Simulation summary

- monoclinic Ag2ZnSiO4 [Pc, monoclinic]: rVV10 calculated minimum direct band gap 0.588 eV
- tetragonal Ca2Ag2SeTeF2 [P4mm, tetragonal]: r²SCAN calculated minimum direct band gap 1.429 eV